r2SCAN gives AuLiH2S2 (space group Pm, No. 6) a hole mass (harmonic mean over directions) of 0.459 m_e.
MGGAC gives Xe (space group Im-3m, No. 229) (+3.6% shear strain between [001] and [110]) (remark: doubtful) a hole mass (harmonic mean over directions) of 2.285 m_e.
MACE-MPA-0 (machine-learned potential) gives HfZrO4 (space group Pm) a volume of 12 Å³/atom.
HISS gives Cr5B3 (space group I4/mcm, No. 140) (-0.75% biaxial strain in the (001) plane) a calculated band gap of 0.0 eV. In experiments on unstrained Cr5B3 (I4/mcm), the band gap is 0 eV (metallic, no gap).
HSE06 predicts that C13H11Br2N2Sb (space group Cm) (+2% biaxial strain in the (001) plane, other dimensions held) has a calculated band gap of 3.0 eV.
RS-DDH predicts that Mo2InKO8 (space group P-3m1, No. 164) (on the lattice of RbInMo2O8) has a calculated smallest direct gap of 7.338 eV.
vdW-DF-cx gives TeAsBr (space group P3m1, No. 156) a lowest optical phonon at the zone centre (negative if imaginary) of 87.73 cm⁻¹.
PBEsol gives NiCo2RuGe4 (space group Pm, No. 6) a formation energy of -0.3 eV/atom.
r2SCAN+D3(BJ) gives C6H2F4 (space group P2_1/c, No. 14) a longest distance from F to its first shell of neighbours of 1.342 Å.
MACE-MPA-0 (machine-learned potential) gives BaSe2S (space group P-42_1m, No. 113) an elastic constant C44 of 12.38 GPa and a Poisson's ratio (Hill average) of 0.358.
DD-r2SCANH gives InNbO4 (space group P2/c) a calculated band gap of 5.4 eV.
PBEsol+SOC predicts that CoSc2Mg2 (space group I4/mmm, No. 139) (at 4 GPa) (remark: doubtful: the k-mesh, or the interpolation on it, may be too coarse) has a net magnetic moment of 0.1 μB/atom.
PET-OMAD-S (machine-learned potential) predicts that GaZr4B (space group P4/mcc, No. 124) has a formation energy of -0.4 eV/atom.
RS-DDH predicts that C6H22Br4N2Sn (space group P-1, No. 2) (at 2 GPa) has a calculated smallest direct gap of 6.555 eV.
AM05 predicts that Co4WV3Ge4 (space group Pm, No. 6) (remark: doubtful: it includes the strain energy of another functional's geometry) has a formation energy of -0.3 eV/atom.
r2SCAN predicts that IrGe4 (space group P3_121, No. 152) has a lattice constant a of 6.235 Å, a lattice constant c of 7.802 Å, a density of 9.156 g/cm³, a mean distance to the nearest neighbour of 2.551 Å, a shortest distance from Ge to its first shell of neighbours of 2.532 Å and a longest distance from Ge to its first shell of neighbours of 3.135 Å. Measurements on it find a = 6.211, c = 7.77 Å (hexagonal).